First-principles data

PBE gives Cr$_{2}$AlSbSe$_{6}$ (R3) a magnetic moment per atom of 0.60 μ_B/atom.

PBE gives HoBi (Fm-3m) (shear strain of +3% between the [110] and [001] directions) a magnetic moment per atom of 1.87 μ_B/atom.